Simulation summary

formula, case, method, remark, result
water attack on cluster-modeled GeSe (GeH2(OH)-SeGeH3) with Ge-Se bond rupture in aqueous solution, "direct mechanism in pure water, no adduct, 3 extra explicit H2O", r2SCAN-D4/SMD//B3LYP-D4, this method missed its lab check, Gibbs free energy barrier at 25 °C (largest rise from the reactants or any preceding minimum) 62.9 kJ/mol; log10 of the Eyring rate constant per bond (s⁻¹) in pure water at 25 °C 1.8
the aqueous cleavage of the Ti-N bond of TiF3-NHTi(OH)3 (a cluster model of the oxidised surface of a nitride of Ti) by HF2⁻, "3 further explicit waters, etchant at 1 mol/L, a path on which the metal first binds the new group", LC-ωPBE-D3(BJ)/SMD//B3LYP-D4, "this method missed its lab check; the metal has fewer neighbors than in many solids, so may react far more easily than its film; the metal may hold too few waters; ωB97M-V's barriers on metals are below measured ones; forms with a further bridge, which can be much lower, were left out", Gibbs free energy barrier at 25 °C (largest rise from the reactants or any preceding minimum) 57.4 kJ/mol; per-bond log10 TST rate (rate in s⁻¹) for 1 M etchant at T = 25 °C 2.7
"wet-etch step in which HF, with H3O⁺ present, breaks the Si-Si bond of Si(OH)2-Si on an edge of a ten-atom silicon cluster terminated by H (cluster model of the (100) Si face), in aqueous solution", "3 extra explicit H2O, [preassociated etchant] = 1 M, associative mechanism", LC-ωPBE-D3(BJ)/SMD//B3LYP-D4, this method missed its lab check; a lower path may exist, Gibbs free energy barrier at 25 °C (largest rise from the reactants or any preceding minimum) 105.4 kJ/mol; log10 of the per-bond transition state theory rate in s⁻¹ at 25 °C with 1 M preformed etchant complex -5.7
the aqueous cleavage of the Si-O bond of Si(OSiH3)F2-OSiH3 (a cluster model of SiO2) by acid hydrolysis with H3O⁺, "2 further explicit waters, etchant at 1 mol/L, an alternative to the lowest path found, associative path", ωB97M-V/C-PCM//B3LYP-D4, "this method missed its lab check; probably too high, as the hydronium must stay beside the bond", Gibbs free energy barrier at 25 °C (largest rise from the reactants or any preceding minimum) 94.2 kJ/mol
F⁻-induced Sc–N bond scission in the ScN model cluster ScF2(H2O)-NHSc(OH)2(H2O) in water, "with 3 extra explicit water molecules and 1 M etchant, route where the new group first attaches to the metal", ωB97M-V/C-PCM//B3LYP-D4, "this method missed its lab check; the metal has fewer neighbors than in many solids, so may react far more easily than its film; the metal may hold too few waters; ωB97M-V's barriers on metals are below measured ones; forms with a further bridge, which can be much lower, were left out", Gibbs free energy barrier at 25 °C (largest rise from the reactants or any preceding minimum) 51.8 kJ/mol; per-bond log10 TST rate (rate in s⁻¹) for 1 M etchant at T = 25 °C 3.7
H2O2-induced oxidation in water of the In–P linkage in an In(OH)2(H2O)–PH2 cluster representing InP, "stepwise oxidation mechanism, 4 additional explicit waters, etchant concentration 1 mol/L", ωB97M-V/SMD//B3LYP-D4, "this method missed its lab check; B3LYP-D4 and ωB97M-V disagree, so the saddle may be misplaced; probably too high, as this functional overestimates saddles with a long O-O bond; the metal has fewer neighbors than in many solids, so may react far more easily than its film; the metal may hold too few waters; ωB97M-V's barriers on metals are below measured ones", Gibbs free energy barrier at 25 °C (largest rise from the reactants or any preceding minimum) 117.6 kJ/mol; per-bond log10 TST rate (rate in s⁻¹) for 1 M etchant at T = 25 °C -7.8
splitting of Ti(OH)3-OTi(OH)3 (TiO2 model cluster) at the Ti–O bond by H2O2 (its O–O bond remaining unbroken) under aqueous conditions, "+3 explicit H₂O, c(etchant) = 1 mol/L, metal first coordinates the entering group, alternative to the most favorable path found", LC-ωPBE-D3(BJ)/SMD//B3LYP-D4, "this method missed its lab check; the metal has fewer neighbors than in many solids, so may react far more easily than its film; the metal may hold too few waters; ωB97M-V's barriers on metals are below measured ones; forms with a further bridge, which can be much lower, were left out", Gibbs free energy barrier at 25 °C (largest rise from the reactants or any preceding minimum) 44.0 kJ/mol
"H2PO4⁻ attack on the Si-O bond of Si(OH)2-O in the Si(OH)2O(SiH2O)3 ring, a cluster model of SiO2, in water", "1 M etchant, 3 more waters treated explicitly, associative channel", ωB97M-V/C-PCM//B3LYP-D4, this method missed its lab check, Gibbs free energy barrier at 25 °C (largest rise from the reactants or any preceding minimum) 71.6 kJ/mol; per-bond log10 TST rate (rate in s⁻¹) for 1 M etchant at T = 25 °C 0.2
aqueous cleavage of the Si-B bond of SiH2(OH)-BH3⁻ (a cluster model of boron-doped silicon) by water (helped by NH3), "direct reaction in 1 M etchant without forming an adduct, 3 extra explicit solvent waters", PBE0-D3(BJ)/SMD//B3LYP-D4, this method missed its lab check, Gibbs free energy barrier at 25 °C (largest rise from the reactants or any preceding minimum) 131.2 kJ/mol; per-bond log10 TST rate (rate in s⁻¹) for 1 M etchant at T = 25 °C -10.2
water attack on cluster-modeled Al2O3 (AlCl2(H2O)-OAl(OH)2(H2O)) with Al-O bond rupture in aqueous solution, "hydrolysis pathway, in pure water, 3 extra water molecules treated explicitly", PBE0-D3(BJ)/SMD//B3LYP-D4, "this method missed its lab check; the metal has fewer neighbors than in many solids, so may react far more easily than its film; the metal may hold too few waters; ωB97M-V's barriers on metals are below measured ones; forms with a further bridge, which can be much lower, were left out", Gibbs free energy barrier at 25 °C (largest rise from the reactants or any preceding minimum) 53.8 kJ/mol; log10 of the Eyring rate constant per bond (s⁻¹) in pure water at 25 °C 3.4
water attack on cluster-modeled HfO2 (Hf(OH)3-OHf(OH)3) with Hf-O bond rupture in aqueous solution, "hydrolysis pathway, in pure water, 4 extra water molecules treated explicitly", LC-ωPBE-D3(BJ)/SMD//B3LYP-D4, "this method missed its lab check; the metal has fewer neighbors than in many solids, so may react far more easily than its film; the metal may hold too few waters; ωB97M-V's barriers on metals are below measured ones; forms with a further bridge, which can be much lower, were left out", Gibbs free energy barrier at 25 °C (largest rise from the reactants or any preceding minimum) 59.5 kJ/mol; log10 of the Eyring rate constant per bond (s⁻¹) in pure water at 25 °C 2.4
the aqueous cleavage of the Si-Si bond of SiH(SiH3)2-SiH3 (a cluster model of silicon) by F⁻, "no further explicit waters, etchant at 1 mol/L, associative path", LC-ωPBE-D3(BJ)/SMD//B3LYP-D4, "this method missed its lab check; rough, as its top isn't a saddle; with so few waters the barrier may be far off", Gibbs free energy barrier at 25 °C (largest rise from the reactants or any preceding minimum) 77.5 kJ/mol; per-bond log10 TST rate (rate in s⁻¹) for 1 M etchant at T = 25 °C -0.8
aqueous oxidation of the Si-H bond in SiH3-H by H2O2 with HCl, "one-step oxidation mechanism, with 3 additional explicit waters, etchant as a preformed complex at 1 M", DLPNO-CCSD(T)/CBS//B3LYP-D4 plus ωB97M-V/SMD solvation, this method missed its lab check; another saddle is lower in this method, Gibbs free energy barrier at 25 °C (largest rise from the reactants or any preceding minimum) 145.8 kJ/mol; log10 of the per-bond transition state theory rate in s⁻¹ at 25 °C with 1 M preformed etchant complex -12.8
the aqueous cleavage of the Al-As bond of Al(OH)2(H2O)-AsH2 (a cluster model of AlAs) by water, "3 further explicit waters, in pure water, an alternative to the lowest path found, hydrolysis", LC-ωPBE-D3(BJ)/SMD//B3LYP-D4, "this method missed its lab check; the metal has fewer neighbors than in many solids, so may react far more easily than its film; the metal may hold too few waters; ωB97M-V's barriers on metals are below measured ones", Gibbs free energy barrier at 25 °C (largest rise from the reactants or any preceding minimum) 46.3 kJ/mol
HF-assisted H2O2 oxidation of the Si–H bond in SiH(SiH3)2-H in water (Si cluster model), "one-step oxidation mechanism, with 3 additional explicit waters, etchant as a preformed complex at 1 M", ωB97M-V/SMD//B3LYP-D4, this method missed its lab check, Gibbs free energy barrier at 25 °C (largest rise from the reactants or any preceding minimum) 145.7 kJ/mol; log10 of the per-bond transition state theory rate in s⁻¹ at 25 °C with 1 M preformed etchant complex -12.7
"Zn-O cleavage step in wet etching of In, Ga, Zn or Sn oxide (e.g. IGZO or ITO) with aqueous HF (cluster model Zn(OH)(H2O)2-OSn(OH)3)", "with 3 extra explicit water molecules and 1 M etchant, route where the new group first attaches to the metal", LC-ωPBE-D3(BJ)/SMD//B3LYP-D4, "this method missed its lab check; the metal has fewer neighbors than in many solids, so may react far more easily than its film; the metal may hold too few waters; ωB97M-V's barriers on metals are below measured ones; forms with a further bridge, which can be much lower, were left out", Gibbs free energy barrier at 25 °C (largest rise from the reactants or any preceding minimum) 38.9 kJ/mol; per-bond log10 TST rate (rate in s⁻¹) for 1 M etchant at T = 25 °C 6.0